Computed values

KCuH2 (C2/m, no. 12), +2% uniaxial deformation along [001] by RS-DDH -> calculated Eg^dir 3.252 eV
MgZnSe2 (Cm, no. 8) by WC -> hole eff. mass (directional harmonic avg.) 0.351 m_e
AlB2N3 (P3m1), +1% biaxial strain in the (11-20) plane by PBEsol -> lowest zone-centre optic mode frequency (negative when imaginary) 234.4 1/cm, orientation-averaged phonon thermal conductivity at 300 K 103.1 W/mK, lattice thermal conductivity perpendicular to the c axis at 300 K 116.9 W/mK, lattice thermal conductivity in the c direction at 300 K 75.47 W/mK, κl,avg (300 K, no isotope scattering) 109.7 W/mK
RuRh2Zn (Cmmm) by HSE06 (remark: without LO-TO splitting) -> highest optical phonon frequency at Γ 240 1/cm
K3Cu2AgC6 (C2/m, no. 12) by PBEsol (remark: doubtful: it relaxed to a cell whose proportions differ from the given one's by over 8%) -> static relative permittivity 6.3
VMoN2 (Pnnm, no. 58) by HSE06 (remark: doubtful: it includes the strain energy of another functional's geometry) -> E_form -0.75 eV per atom
BaCu2P2 (I4/mmm) by PET-OMAD-S (machine-learned potential) -> lowest zone-centre optic mode frequency (negative when imaginary) 73.13 1/cm
Ga4PAsSb2 (I-4, no. 82) by PET-MAD-S 1.6 (machine-learned potential) -> modulus of rigidity (Hill average) 37.06 GPa, Hill Young's modulus EH 91.85 GPa, C11 93.45 GPa, C12 40.89 GPa, C13 42.03 GPa, C33 91.15 GPa
Ga4NAs2Sb (I-42m, no. 121), at a pressure of 0.5 GPa by HSE06 -> lowest zone-centre optic mode frequency (negative when imaginary) 83.88 1/cm
Be5Pt (F-43m) by AM05 -> mean atomic volume 8.7 Å^3/atom
zincblende GaN, +1.5% shear deformation between [110] and [001] by PBEsol+D3(BJ) -> static relative permittivity 10.3 [experimental value: unstrained GaN (zincblende, F-43m): static permittivity = 9.3]
AgGa2PSe2 (I-4m2, no. 119) by PBEsol -> E_form -0.39 eV per atom
YO2 (Immm, no. 71), in the LaO2 lattice by mTASK -> calculated Eg^dir 5.134 eV
Lu3CuO6 (P-1) by HSE06 -> longest O bond length in the first coordination shell 2.267 Å
Cu2SnCl6 (R-3, no. 148) by PET-OMat-S+D3(BJ) (machine-learned potential) (remark: without LO-TO splitting) -> highest optical phonon frequency at Γ 288 1/cm
Ca2CdZnSe4 (R3m, no. 160) by r2SCAN+D4 -> mean electronic dielectric constant ε∞ 5.011, directionally averaged long-wavelength refractive index 2.239
CdSiS3 (R-3, no. 148) by HSE06+D3 -> mean atomic volume 18.6 Å^3/atom
BeCdHgSe3 (Cm, no. 8) by TM -> electron effective mass 0.10 m_e
Ni2GaAl (P4/mmm, no. 123) by r2SCAN+rVV10 -> mean atomic volume 11.7 Å^3/atom
BeAg2IBr3 (Cm) by r2SCAN -> mean nearest-neighbour distance of I 2.465 Å, mean nearest-neighbour distance of Br 2.186 Å
PdNi2Al (P4/mmm, no. 123), -0.5% uniaxial deformation along [001] by r2SCAN -> cell length a 3.628 Å, lattice parameter c 3.704 Å, mass density 8.541 g/cm³, mean NN distance 2.566 Å, shortest Al–neighbor distance in the first coordination shell 2.566 Å, longest Al bond length in the first coordination shell 2.592 Å
yavapaiite-type SrGeP2O8 (C2/m, no. 12), +0.5% uniaxial deformation along [010] by RS-DDH -> calculated VBM–CBM gap 8.19 eV
TaRh (Cmcm, no. 63) by PBEsol (remark: without LO-TO splitting) -> highest optical phonon frequency at Γ 227 1/cm
Sc2SnP (R-3m, no. 166) by LAK -> density of states N(E) averaged over approximately EF ± 0.2 eV 0.340 states/eV per atom, mean magnitude of the group velocity on the Fermi surface 5.486 10⁵ m/s
YIn4N5 (I-4m2, no. 119) by PET-MAD-S 1.6 (machine-learned potential) -> mean atomic volume 16.1 Å^3/atom
Zr2SSeTe2 (Pm, no. 6) by r2SCAN+D3(BJ) -> lowest zone-centre optic mode frequency (negative when imaginary) 75.48 1/cm
AgSc2AsSe2 (I-4m2, no. 119), +1% uniaxial deformation along [100] by PBEsol (remark: without LO-TO splitting) -> highest optical phonon frequency at Γ 270 1/cm
SrGaN (P4/nmm) by PBEsol -> cell length a 3.762 Å, lattice parameter c 7.697 Å, mass density 5.225 g/cm³, mean NN distance 2.094 Å
TeSe2 (C2/m), +2% uniaxial strain along [001] by optB86b-vdW (remark: doubtful: it relaxed to a cell whose proportions differ from the given one's by over 8%) -> lowest zone-centre optic mode frequency (negative when imaginary) -65.04 1/cm
ScZrSi4 (F-43m, no. 216) by LDA -> E_form -0.37 eV per atom
AgCuBr6 (R-3, no. 148) by PBEsol+DMFT -> largest long-lived d-shell local moment in the paramagnetic state 0.007 μ_B, largest unscreened (instantaneous) d-shell local moment 0.267 μ_B, QP mass enhancement 1.000
PdP2O6 (Pmna, no. 53), +1.5% uniaxial deformation along [100] by HSE06 -> lowest zone-centre optic mode frequency (negative when imaginary) 45.01 1/cm